Computed values

| crystal | symmetry | system | method | remark | result |
|---|---|---|---|---|---|
| Cu | Fm-3m, cubic | uniaxial tension along [100] superimposed on a constant hydrostatic pressure of 8 GPa, other stress components relaxed, stress and strain relative to the hydrostatic state | r2SCAN meta-GGA | - | lateral strain ε_lat normal to the plane containing the load axis and [010] at 1% longitudinal tensile strain -0.4 %; lateral strain ε_lat normal to the plane containing the load axis and [010] at 2.5% longitudinal tensile strain -1.0 %; lateral strain ε_lat normal to the plane containing the load axis and [010] at 5% longitudinal tensile strain -1.9 %; lateral strain ε_lat normal to the plane containing the load axis and [010] at 7.5% longitudinal tensile strain -2.7 % |
| AlN | P6₃mc, hexagonal | wurtzite, uniaxial tension along [10-10], all other stress components relaxed | r2SCAN meta-GGA | - | lateral strain ε_lat normal to the plane containing the load axis and [-12-10] at 1% longitudinal tensile strain -0.2 %; lateral strain ε_lat normal to the plane containing the load axis and [-12-10] at 2.5% longitudinal tensile strain -0.5 %; lateral strain ε_lat normal to the plane containing the load axis and [-12-10] at 5% longitudinal tensile strain -1.2 %; lateral strain ε_lat normal to the plane containing the load axis and [-12-10] at 7.5% longitudinal tensile strain -1.9 %; lateral strain ε_lat normal to the plane containing the load axis and [-12-10] at 10% longitudinal tensile strain -2.8 %; lateral strain ε_lat normal to the plane containing the load axis and [-12-10] at 12.5% longitudinal tensile strain -3.8 % |
| Mo | Im-3m, cubic | [210] tensile deformation with full transverse and shear relaxation | r2SCAN meta-GGA | - | lateral strain ε_lat normal to the plane containing the load axis and [001] at 1% longitudinal tensile strain -0.4 %; lateral strain ε_lat normal to the plane containing the load axis and [001] at 2.5% longitudinal tensile strain -1.0 %; lateral strain ε_lat normal to the plane containing the load axis and [001] at 5% longitudinal tensile strain -1.8 %; lateral strain ε_lat normal to the plane containing the load axis and [001] at 7.5% longitudinal tensile strain -2.7 %; lateral strain ε_lat normal to the plane containing the load axis and [001] at 10% longitudinal tensile strain -3.6 %; lateral strain ε_lat normal to the plane containing the load axis and [001] at 12.5% longitudinal tensile strain -4.5 % |
| TiN | Fm-3m | in tension along [221], other stresses relaxed | r2SCAN meta-GGA | - | ε_trans along [1-10] at ε_axial = +1% -0.3 %; ε_trans along [1-10] at ε_axial = +2.5% -0.7 %; ε_trans along [1-10] at ε_axial = +5% -1.3 %; ε_trans along [1-10] at ε_axial = +7.5% -1.8 %; ε_trans along [1-10] at ε_axial = +10% -2.2 %; ε_trans along [1-10] at ε_axial = +12.5% -2.7 % |
| MoSi₂ | I4/mmm, tetragonal | C11b structure, [001] tension at a constant hydrostatic pressure of 8 GPa, other stress components relaxed, stress and strain relative to the hydrostatic state | r2SCAN meta-GGA | - | ε_trans along [100] at ε_axial = +1% -0.2 %; ε_trans along [100] at ε_axial = +2.5% -0.5 %; ε_trans along [100] at ε_axial = +5% -0.9 %; ε_trans along [100] at ε_axial = +7.5% -1.4 %; ε_trans along [100] at ε_axial = +10% -1.8 % |
| Si₃N₄ | P6₃/m, hexagonal | isostructural with β-Si₃N₄, [0001] tensile strain under uniaxial stress conditions | r2SCAN meta-GGA | - | lateral strain ε_lat normal to the plane containing the load axis and [2-1-10] at 15% longitudinal tensile strain -2.9 %; lateral strain ε_lat normal to the plane containing the load axis and [2-1-10] at 17.5% longitudinal tensile strain -3.5 %; lateral strain ε_lat normal to the plane containing the load axis and [2-1-10] at 20% longitudinal tensile strain -4.2 %; lateral strain ε_lat normal to the plane containing the load axis and [2-1-10] at 22.5% longitudinal tensile strain -5.0 %; lateral strain ε_lat normal to the plane containing the load axis and [2-1-10] at 25% longitudinal tensile strain -6.0 %; lateral strain ε_lat normal to the plane containing the load axis and [2-1-10] at 26.2% longitudinal tensile strain -6.8 % |
| CoSi2 | Fm-3m | fluorite-type structure, in compression along [100], other stresses relaxed | r2SCAN meta-GGA | past the first instability in r2SCAN | transverse strain perpendicular to the loading direction and to [010] at 26% compressive strain 11.2 %; transverse strain perpendicular to the loading direction and to [010] at 28% compressive strain 12.7 %; transverse strain perpendicular to the loading direction and to [010] at 30% compressive strain 14.4 % |
| TaN | Fm-3m, cubic | [110] tensile deformation with full transverse and shear relaxation | r2SCAN meta-GGA | in r2SCAN the structure is unstable, or nearly so, even before it's strained | ε_trans along [001] at ε_axial = +7.5% -0.8 % |
| Au | Fm-3m | in tension along [100], other stresses relaxed | r2SCAN meta-GGA | - | ε_trans along [010] at ε_axial = +1% -0.5 %; ε_trans along [010] at ε_axial = +2.5% -1.1 %; ε_trans along [010] at ε_axial = +5% -2.1 %; ε_trans along [010] at ε_axial = +7.5% -3.0 % |
| Si | Fd-3m, cubic | periodically ordered alloy containing 1 C_Si per 16 Si lattice sites, electrically neutral F-43m cell of Si₁₅C, tensile test along [111], fully relaxed apart from the imposed strain | r2SCAN meta-GGA | the structure may change to another form before the highest stress | lateral strain ε_lat normal to the plane containing the load axis and [1-10] at 10.6% longitudinal tensile strain -1.4 %; lateral strain ε_lat normal to the plane containing the load axis and [1-10] at 11.2% longitudinal tensile strain -1.4 %; lateral strain ε_lat normal to the plane containing the load axis and [1-10] at 12.5% longitudinal tensile strain -1.6 %; lateral strain ε_lat normal to the plane containing the load axis and [1-10] at 15% longitudinal tensile strain -1.6 %; lateral strain ε_lat normal to the plane containing the load axis and [1-10] at 17.5% longitudinal tensile strain -1.7 %; lateral strain ε_lat normal to the plane containing the load axis and [1-10] at 18.8% longitudinal tensile strain -1.7 % |
| HfO2 | P21/c | baddeleyite structure, axes a < b < c, β = 100°, in tension along [010], other stresses relaxed | r2SCAN meta-GGA | - | lateral strain ε_lat normal to the plane containing the load axis and [100] at 1% longitudinal tensile strain -0.4 %; lateral strain ε_lat normal to the plane containing the load axis and [100] at 2.5% longitudinal tensile strain -1.0 %; lateral strain ε_lat normal to the plane containing the load axis and [100] at 5% longitudinal tensile strain -1.9 %; lateral strain ε_lat normal to the plane containing the load axis and [100] at 7.5% longitudinal tensile strain -2.4 %; lateral strain ε_lat normal to the plane containing the load axis and [100] at 8.8% longitudinal tensile strain -2.6 %; lateral strain ε_lat normal to the plane containing the load axis and [100] at 10% longitudinal tensile strain -2.7 % |
| LiTaO₃ | R3c, rhombohedral | LiNbO₃ structure, under uniaxial compressive stress along [10-10] | r2SCAN meta-GGA | - | ε_trans along [-12-10] at ε_axial = −12% 1.6 %; ε_trans along [-12-10] at ε_axial = −14% 1.8 %; ε_trans along [-12-10] at ε_axial = −16% 2.0 % |